Simulation summary

| Crystal | Space group | Functional | Bulk modulus K [GPa] | measured |
|---|---|---|---|---|
| Ag2SnSeS2 | Cmc21 | r2SCAN+rVV10 | 53 | - |
| MgNi2Sn | Fm-3m | DFT-r2SCAN | 129 | - |
| Mn3N | P6322 | DFT-r2SCAN | 92 | - |
| As4SiTe7 | P-3m1 | r2SCAN+D4 | 36 | - |
| Rb2Se3 | Cmc21 | r2SCAN+rVV10 | 18 | - |
| Sc2ZrN3 | Immm | DFT-PBEsol | 233 | - |
| triclinic BiNiO3 | - | r2SCAN+U | 126 | - |
| wurtzite BP | - | r2SCAN+rVV10 | 172 | BP (F-43m): bulk modulus 172 GPa |